Computed values

Formula; Symmetry; Case; Method; Result
Al6PAs3Sb2; P3m1; -0.8% biaxial strain in the (10-10) plane; SevenNet-l3i5 (machine-learned potential); "strain-induced change in total energy 1.078 meV/atom; average in-plane stress (tensile positive) -0.862 GPa"
MgZn2S2Se; P3m1; -3% biaxial strain in the (0001) plane; PBE; "cell length a 3.860 Å; lattice parameter c 9.937 Å; mass per unit volume 3.860 g/cm³; mean nearest-neighbour distance 2.375 Å; shortest Mg–neighbor distance in the first coordination shell 2.406 Å; longest Mg–X distance (X = first-shell neighbor) 2.467 Å"